Calculated properties

Compound	Symmetry	Case	Theory	Remark	Result
4H-SiC	-	B_C-Vac_C pair, on the quasi-cubic site of C and the quasi-cubic site of C, net spin 1 μB at charge 0 and 0 μB at charge -1	DD-r2SCAN	a lower electronic state was found; such values missed their lab check	relaxation energy (charge 0, from the geometry of charge -1) 0.72 eV; Huang Rhys factor (charge 0, from the geometry of charge -1) 17; effective phonon energy (charge 0, along the 0/-1 configuration coordinate) 38 meV; relaxation energy (charge -1, from the geometry of charge 0) 0.71 eV; Huang Rhys factor (charge -1, from the geometry of charge 0) 16; effective phonon energy (charge -1, along the 0/-1 configuration coordinate) 41 meV
quartz (SiO2)	#154	Al_Si-Sn_Si pair, net spin 0 μB at charge -1 and 1 μB at charge -2	hybrid DFT (HSE06)	the same atoms are lower as another defect; the pair isn't bound at some charges; from an extrapolated curve; such values missed their lab check	relaxation energy (charge -2, from the geometry of charge -1) 2.04 eV; Huang Rhys factor (charge -2, from the geometry of charge -1) 68
antiferrodistortive SrTiO3	-	Tc_Ti defect, net spin 3 μB at charge 0 and 2 μB at charge -1	hybrid DFT (HSE06)	depends on the cell's size; may include a distortion of the host itself; such values missed their lab check	relaxation energy (charge 0, from the geometry of charge -1) 0.69 eV; Huang Rhys factor (charge 0, from the geometry of charge -1) 16; effective phonon energy (charge 0, along the 0/-1 configuration coordinate) 31 meV; effective phonon energy (charge -1, along the 0/-1 configuration coordinate) 29 meV; emission width at 0 K (hole capture at charge -1) 0.47 eV
BN	#216	B_i defect, net spin 0 μB at charge +3 and 1 μB at charge +2	DD-r2SCAN	one charge is never the lowest (negative U); from an extrapolated curve; such values missed their lab check	relaxation energy (charge +2, from the geometry of charge +3) 2.85 eV
wurtzite ZnO	-	Ru_Zn defect, net spin 1 μB at charge +3 and 0 μB at charge +2	DFT (r2SCAN)	one charge would lose its carrier to a band; from an extrapolated curve; such values missed their lab check	relaxation energy (charge +3, from the geometry of charge +2) 0.58 eV; Huang Rhys factor (charge +3, from the geometry of charge +2) 16
beta-Ga2O3	-	Ti_Ga-Vac_O pair, on the Ga site with 6 O neighbours at a mean 2.00 Å and the O site with 3 Ga neighbours at a mean 1.87 Å, net spin 0 μB at charge +1 and 1 μB at charge 0	HISS	the pair isn't bound at some charges; such values missed their lab check	relaxation energy (charge +1, from the geometry of charge 0) 1.17 eV; Huang Rhys factor (charge +1, from the geometry of charge 0) 25; effective phonon energy (charge +1, along the +1/0 configuration coordinate) 41 meV; relaxation energy (charge 0, from the geometry of charge +1) 1.29 eV; Huang Rhys factor (charge 0, from the geometry of charge +1) 28; effective phonon energy (charge 0, along the +1/0 configuration coordinate) 41 meV
corundum (Al2O3)	-	Vac_O-Vac_O pair, net spin 1 μB at charge +3 and 0 μB at charge +2	hybrid DFT (HSE06)	one charge is never the lowest (negative U); a lower electronic state was found; the pair isn't bound at some charges; such values missed their lab check	relaxation energy (charge +3, from the geometry of charge +2) 1.39 eV; Huang Rhys factor (charge +3, from the geometry of charge +2) 24; effective phonon energy (charge +3, along the +3/+2 configuration coordinate) 48 meV; relaxation energy (charge +2, from the geometry of charge +3) 1.38 eV; Huang Rhys factor (charge +2, from the geometry of charge +3) 23; effective phonon energy (charge +2, along the +3/+2 configuration coordinate) 51 meV
wurtzite BeO	P63mc	Li on Be's site, net spin 1 μB at charge 0 and 0 μB at charge -1	HISS	from an extrapolated curve; such values missed their lab check	relaxation energy (charge 0, from the geometry of charge -1) 1.46 eV; Huang Rhys factor (charge 0, from the geometry of charge -1) 16
monoclinic ZrO2	-	Se_O defect, on the O site with 3 Zr neighbours at a mean 2.09 Å, net spin 0 μB at charge +2 and 1 μB at charge +1, in a metastable form at charge +2	hybrid DFT (HSE06)	it has rearranged away from the named sites; one charge is never the lowest (negative U); such values missed their lab check	relaxation energy (charge +2, from the geometry of charge +1) 1.97 eV; Huang Rhys factor (charge +2, from the geometry of charge +1) 54; effective phonon energy (charge +2, along the +2/+1 configuration coordinate) 33 meV; relaxation energy (charge +1, from the geometry of charge +2) 1.93 eV; Huang Rhys factor (charge +1, from the geometry of charge +2) 77; effective phonon energy (charge +1, along the +2/+1 configuration coordinate) 23 meV
hexagonal La2O3	#164	C_O defect, net spin 0 μB at charge +4 and 1 μB at charge +3, in a metastable form at charge +3	hybrid DFT (HSE06)	it has rearranged away from the named sites; one charge is never the lowest (negative U); an unsure charge correction; such values missed their lab check	relaxation energy (charge +4, from the geometry of charge +3) 1.54 eV; Huang Rhys factor (charge +4, from the geometry of charge +3) 50; effective phonon energy (charge +4, along the +4/+3 configuration coordinate) 27 meV; relaxation energy (charge +3, from the geometry of charge +4) 1.21 eV; Huang Rhys factor (charge +3, from the geometry of charge +4) 37; effective phonon energy (charge +3, along the +4/+3 configuration coordinate) 28 meV
HfZrO4	Pc	Ga on Hf's site next to a vacancy of O, on the O site with 2 Hf + 1 Zr neighbours at a mean 2.11 Å, net spin 1 μB at charge -2 and 0 μB at charge -3	hybrid DFT (HSE06)	it has rearranged away from the named sites; such values missed their lab check	relaxation energy (charge -2, from the geometry of charge -3) 0.87 eV; Huang Rhys factor (charge -2, from the geometry of charge -3) 34; effective phonon energy (charge -2, along the -2/-3 configuration coordinate) 19 meV; relaxation energy (charge -3, from the geometry of charge -2) 0.79 eV; Huang Rhys factor (charge -3, from the geometry of charge -2) 27; effective phonon energy (charge -3, along the -2/-3 configuration coordinate) 21 meV
ferroelectric orthorhombic HfO2	-	N_O defect, on the O site with 3 Hf neighbours at a mean 2.10 Å, net spin 0 μB at charge +3 and 1 μB at charge +2	HISS	it has rearranged away from the named sites; a lower electronic state was found; such values missed their lab check	relaxation energy (charge +3, from the geometry of charge +2) 2.69 eV; relaxation energy (charge +2, from the geometry of charge +3) 4.23 eV
wurtzite GaN	P63mc	P on N's site next to interstitial F, net spin 1 μB at charge +2 and 0 μB at charge +1, in a metastable form at charge +1	DD-r2SCAN	it has rearranged away from the named sites; one charge is never the lowest (negative U); such values missed their lab check	relaxation energy (charge +2, from the geometry of charge +1) 0.79 eV; Huang Rhys factor (charge +2, from the geometry of charge +1) 26; effective phonon energy (charge +2, along the +2/+1 configuration coordinate) 27 meV; relaxation energy (charge +1, from the geometry of charge +2) 0.65 eV; Huang Rhys factor (charge +1, from the geometry of charge +2) 21; effective phonon energy (charge +1, along the +2/+1 configuration coordinate) 26 meV
rutile SnO2	-	S_O defect, net spin 0 μB at charge +2 and 1 μB at charge +1, in a metastable form at charge +2	HISS	one charge is never the lowest (negative U); a lower electronic state was found; such values missed their lab check	relaxation energy (charge +2, from the geometry of charge +1) 2.76 eV
beta-Si3N4	P63/m	C on Si's site next to a vacancy of N, on the N site with 3 Si neighbours at a mean 1.74 Å, net spin 0 μB at charge -1 and 1 μB at charge -2, in a metastable form at charge -2	DD-r2SCAN	such values missed their lab check	relaxation energy (charge -1, from the geometry of charge -2) 1.04 eV; Huang Rhys factor (charge -1, from the geometry of charge -2) 20; effective phonon energy (charge -1, along the -1/-2 configuration coordinate) 45 meV; relaxation energy (charge -2, from the geometry of charge -1) 0.89 eV; Huang Rhys factor (charge -2, from the geometry of charge -1) 18; effective phonon energy (charge -2, along the -1/-2 configuration coordinate) 41 meV